InAl3As4 (space group P-43m), interstitial Mo, an ordered alloy, with the pure elements as reservoirs | rev-vdW-DF2 with HSE06 band edges (remark: a lower state may be missing; not checked against measurements) | formation energy for E_F in the middle of the band gap: 3.39 eV | energetically most favorable charge state, Fermi level halfway between VBM and CBM: 0.00 e
Ga3AlP4 (space group P-43m), Rh on Al's site, an ordered alloy, with the pure elements as reservoirs | hybrid DFT (HSE06) (remark: a hybrid suits this metal reservoir poorly; not checked against measurements) | formation energy for E_F in the middle of the band gap: 1.95 eV | energetically most favorable charge state, Fermi level halfway between VBM and CBM: -1 e | formation energy at the VBM for charge state +2: 1.25 eV | formation energy at the VBM for charge state -1: 3.09 eV | formation energy at the VBM for charge state -2: 5.12 eV
BiSbTe3 (space group P2/m), Ge on the Sb site, ordered alloy, chemical potentials referenced to the elemental phases | r²SCAN+rVV10 with HSE06 band edges (remark: an unsure finite-size correction; not checked against measurements) | formation energy for E_F in the middle of the band gap: 0.18 eV | energetically most favorable charge state, Fermi level halfway between VBM and CBM: -1 e
zinc-blende BAs, Ba on the B site, μ_i = μ_i(pure element) for every species | hybrid DFT (HSE06) (remark: not checked against measurements) | formation energy for E_F in the middle of the band gap: 7.31 eV | energetically most favorable charge state, Fermi level halfway between VBM and CBM: 0.00 e | formation energy at the VBM for charge state 0: 7.31 eV | formation energy at the VBM for charge state -1: 8.29 eV
wurtzite BeO (space group P63mc), interstitial Ag atom, μ_i = μ_i(pure element) for every species | r²SCAN with HSE06 band edges (remark: a lower state may be missing; not checked against measurements) | formation energy for E_F in the middle of the band gap: 11.04 eV | energetically most favorable charge state, Fermi level halfway between VBM and CBM: 1 e
MgAl2O4 spinel (space group Fd-3m), Se on O's site, with the pure elements as reservoirs | hybrid DFT (HSE06) (remark: not checked against measurements) | formation energy for E_F in the middle of the band gap: 6.71 eV | energetically most favorable charge state, Fermi level halfway between VBM and CBM: 0.00 e | formation energy at the VBM for charge state +4: 0.42 eV | formation energy at the VBM for charge state +2: 2.83 eV | formation energy at the VBM for charge state +1: 4.58 eV | formation energy at the VBM for charge state 0: 6.71 eV
In3AlAs4 (space group P-43m), vanadium on the In site, ordered alloy, chemical potentials referenced to the elemental phases | hybrid DFT (HSE06) (remark: a hybrid suits this metal reservoir poorly; not checked against measurements) | formation energy for E_F in the middle of the band gap: -0.06 eV | energetically most favorable charge state, Fermi level halfway between VBM and CBM: 0.00 e | formation energy at the VBM for charge state 0: -0.06 eV
ferroelectric LiTaO3 (space group R3c), Re on the Ta site, μ_i = μ_i(pure element) for every species | hybrid DFT (HSE06) (remark: a hybrid suits this metal reservoir poorly; not checked against measurements) | formation energy for E_F in the middle of the band gap: 5.31 eV | energetically most favorable charge state, Fermi level halfway between VBM and CBM: 2 e | formation energy at the VBM for charge state +2: -0.11 eV | formation energy at the VBM for charge state +1: 2.74 eV | formation energy at the VBM for charge state 0: 5.86 eV | formation energy at the VBM for charge state -1: 9.24 eV